Calculated properties

tetragonal NdNi2Si2 [I4/mmm, no. 139] | r2SCAN+rVV10, for the best-conducting or the mean polarisation (remark: above a zero of ε1 at 2.13 eV that is too damped to count) | lowest plasmon excitation energy (polarization-averaged or polarized along the best-conducting direction): 16.25 eV
HgZn<sub>2</sub>S<sub>3</sub> [Cc], temperature: 300 | HSE06 hybrid DFT | lattice thermal cond. κ<sub>latt</sub> ∥ c (T = 300 K, HSE06, Boltzmann eq.): 3.48 W m-1 K-1
AlVO<sub>4</sub> [P3<sub>1</sub>21] | r2SCAN meta-GGA | magnetization M: 0.00 μ_B/atom
Sc<sub>2</sub>MgZn<sub>3</sub> [P-3m1] | r2SCAN meta-GGA | shear modulus of elasticity: 47 GPa | modulus of elasticity in tension: 116 GPa